Calculated properties

At the r²SCAN+U level, Y5W2O12 (C2/m) shows a net magnetization of 0.05 μB/atom.
According to r²SCAN, breathing pyrochlore CuInCr4Se8 has a net magnetization of 0.86 μB/atom.
According to r²SCAN+rVV10, MnSe2 (R-3m) has a net magnetization of 1.00 μB/atom. As measured, MnSe2 (P-3m1) has a saturation moment per atom of 1.3 μB (monolayer, film, approximate, MBE-grown on GaSe-seeded GaAs).
According to r²SCAN, Gd2Si2O7 (Pnma) has a net magnetization of 0.00 μB/atom.
At the r²SCAN level, EuAuIn2 (Cmcm) shows a net magnetization of 1.77 μB/atom.
According to r²SCAN, orthorhombic CaVO3 has a net magnetization of 0.20 μB/atom.
At the r²SCAN level, Ba4YMn3O12 (R-3m) shows a net magnetization of 0.00 μB/atom.
According to r²SCAN, La3FeO7 (Cmcm) has a net magnetization of 0.27 μB/atom.